Computed values

According to rev-vdW-DF2, ZrSSe on PtSe2 with the S plane at the interface (S-Zr-Se upward), AbC CbA stacking (sites labeled bottom to top, uppercase for anions and lowercase for cations, strained to the same lattice parameter) (remark: not checked against measurements; sensitive to the choice of valence shells) has a total energy minus that of the AbC AcB-stacked structure of 58.16 meV per unit cell and an interlayer distance between facing atomic planes of 3.532 Å. According to rev-vdW-DF2, a bilayer of ZrSSe (S-Zr-Se from the bottom) on HfSe2 midway between AbC AcB and AbC BaC stacking (sites lettered from the bottom, anions in capitals, strained to a common lattice) (remark: not checked against measurements; sensitive to the choice of valence shells) has a total energy minus that of the AbC AcB-stacked structure of 10.31 meV per unit cell and an interlayer distance between facing atomic planes of 3.132 Å. According to HSE06-D3(BJ) on r2SCAN+rVV10 geometries, an antiparallel CdCl2/ZrSe2 heterobilayer (CdCl2 on top) at the midpoint between the AbC AcB and AbC BaC stackings (sites labeled bottom to top, uppercase for anions and lowercase for cations, strained to the same lattice parameter) (remark: not checked against measurements; sensitive to the layer spacing, which this method didn't relax) has a total energy minus that of the AbC AcB-stacked structure of 23.08 meV per unit cell.